Simulation summary

amorphous Si3N4, surface groups: 4.3 NH2/nm² + 4.3 NH/nm², reaction N-H* + MoCl5 → N-MoCl4* + HCl at a full inhibitor layer of benzotriazole (bound by benzotriazole + NH2* → C6H4N3* + NH3; 3.4 per nm²), less one molecule per cell,, 1.16 nm² cell, gas at 10 Pa | transition-state theory on HSE06-D3(BJ)//r2SCAN+rVV10 (remark: not checked against measurements; from a constrained structure, not a true saddle; its edge-sharing tetrahedra may be unusually reactive; one patch of a glass that a learned potential made; the products lie above the transition state; the slab has a lower form; with estimated vibrations) | log10 of the site-normalized net reaction rate in s⁻¹ at 250 °C, with competing channels neglected: 4.1 | log10 of the site-normalized net reaction rate in s⁻¹ at 400 °C, with competing channels neglected: 4.0 | log10 of the site-normalized net reaction rate in s⁻¹ at 550 °C, with competing channels neglected: 3.5
methylated amorphous SiO2 as a model for SiOCH, with 2.8 Si–CH3 nm⁻² and 1.4 OH nm⁻², reaction [CHO2]* + Ru(EtCp)2 → EtCp* + [CHO2]Ru(EtCp) (Ru(EtCp)2 = bis(ethylcyclopentadienyl)ruthenium) at a full inhibitor layer of HCOOH (bound by HCOOH + OH* → CHO2* + H2O; 1.4 per nm²), 1.45 nm² cell, gas at 10 Pa | transition-state theory on ωB97M-V//r2SCAN+rVV10 (remark: not checked against measurements; from a constrained structure, not a true saddle; one patch of a glass that a learned potential made; the slab may have a lower form; with estimated vibrations) | log10 of the site-normalized net reaction rate in s⁻¹ at 150 °C, with competing channels neglected: -35.6 | log10 of the site-normalized net reaction rate in s⁻¹ at 250 °C, with competing channels neglected: -29.1 | log10 of the site-normalized net reaction rate in s⁻¹ at 350 °C, with competing channels neglected: -24.6
clean TiN(100), reaction [C5H7O2]* + MoOCl4 → Cl* + [C5H7O2]MoOCl3* at a full inhibitor layer of acetylacetone (enol) (bound by Hacac → C5H7O2* + ½ H2; 3.4 per nm²), 1.78 nm² cell, gas at 10 Pa | transition-state theory on rev-vdW-DF2//r2SCAN+rVV10 (remark: not checked against measurements; each molecule is taken to wait as the bound ion; from a constrained structure, not a true saddle; in the adsorbed product the ligand only bridges to the surface; its electronic state is in doubt; the adsorbed precursor is ionized, so this holds only at about one per cell; the product can fall back, so it assumes a further step that takes 1 s; the top may be a constrained point on the way into the layer; with estimated vibrations) | log10 of the site-normalized net reaction rate in s⁻¹ at 250 °C, with competing channels neglected: -26.9 | log10 of the site-normalized net reaction rate in s⁻¹ at 400 °C, with competing channels neglected: -21.3 | log10 of the site-normalized net reaction rate in s⁻¹ at 550 °C, with competing channels neglected: -18.0
amorphous HfO2 with 6.7 OH per nm², reaction O-H* + Hf(NO3)4 → O-Hf(NO3)3* + HNO3, 1.19 nm² cell, gas at 10 Pa | transition-state theory on optB88-vdW//r2SCAN+rVV10 (remark: r2SCAN+rVV10 missed its lab check on sticking probabilities; a lower, reacted state exists; one patch of a glass that a learned potential made) | log10 of the site-normalized net reaction rate in s⁻¹ at 150 °C, with competing channels neglected: 2.5 | log10 of the site-normalized net reaction rate in s⁻¹ at 250 °C, with competing channels neglected: 3.9 | log10 of the site-normalized net reaction rate in s⁻¹ at 350 °C, with competing channels neglected: 4.0 | log10 of the site-normalized net reaction rate in s⁻¹ at 450 °C, with competing channels neglected: 4.0